{"formula": "amorphous InGaZnO4 of low density (5.24 g/cm³)", "case": "O atom (bonded to 1 In and 2 Zn; to 2 In and 2 Zn without the defect; 2.89 Å from the defect) at interstitial H (charge -1; as a hydroxyl; nearest metals Ga at 2.5 Å, In at 2.6 Å, Zn at 2.8 Å, In at 3.0 Å and In at 3.1 Å)", "xc": "HSE06 on r2SCAN geometries", "remark": "such values missed their lab check; a learned potential made the glass; metals trap two of the electrons, and in HSE06 such forms are almost never as stable as charge +1; the sign means little, as η is near 1", "nuclear quadrupole coupling constant C_Q of ¹⁷O [MHz]": 5.13}